- BaSb (No. 187): DFT-r2SCAN formation energy from the elements -1.20 eV per atom
- Ti₂PtNiSi₂ (No. 31): DFT-PBEsol formation energy from the elements -0.99 eV per atom
- BaPbO₃ (barium metaplumbate) (No. 148): DFT-HSE06 formation energy from the elements -1.64 eV per atom
- LiAlS2 (P-4m2): DFT-HSE06 formation energy from the elements -1.39 eV per atom